Simulation summary

DFT (PBEsol) run on CuGeO₃ [P2₁/c], (0 1 0) slab, slab thickness = 10.1 Å (remark: doubtful: two programs disagree under PBEsol) finished: net moment = 0.2 μB/atom
BEEF-vdW run on Co₃Pt₅ [P4/mmm], (1 1 0) slab, slab thickness = 7.6 Å finished: net moment = 1.0 μB/atom
BEEF-vdW run on Ni₄Zn, film with its surfaces parallel to the (110) planes, ~12 Å slab cut parallel to {210} of the cubic parent structure, with Co occupying the outermost Ni sites finished: net moment = 0.5 μB/atom
r²SCAN+rVV10 run on NiCu₅ [P3̄m1], (112̄0) slab, slab thickness = 7.5 Å finished: net moment = 0.1 μB/atom
DFT (PBEsol) run on MnTiVS₄ [Cm] finished: net moment = 0.3 μB/atom
BEEF-vdW run on Pu₂BiSb [P4/mmm] finished: net moment = 2.5 μB/atom
HISS run on Mn₂Zn₅ [C2/c], (1 0 0) slab, slab thickness = 11.7 Å (remark: not the ground state) finished: net moment = 1.2 μB/atom
HSE06 hybrid DFT run on CoCu₇ [P2₁/m], (0 1 0) slab, slab thickness = 6.2 Å (remark: doubtful: the result may owe much to the strain of another method's geometry) finished: net moment = 0.3 μB/atom
DFT (PBEsol) run on blossite (Cu₂V₂O₇), (0 1 0) slab, slab thickness = 5.1 Å (remark: not the ground state; doubtful: the cell isn't fully relaxed) finished: net moment = 0.2 μB/atom
PBEsol+U run on KMnF4 [P21/c], (010) surface, 3.8 Å film finished: net moment = 0.7 μB/atom
HISS run on Ba₂NiF₆, film with its surfaces parallel to the (0001) planes, approximately 9 Å thick, indexed in the ordered unit cell, with Sr on the outermost Ba sites finished: net moment = 0.2 μB/atom
r²SCAN+D3(BJ) run on LiVSi₂O₆ [C2/c], (1 1 0) slab, slab thickness = 12.5 Å finished: net moment = 0.2 μB/atom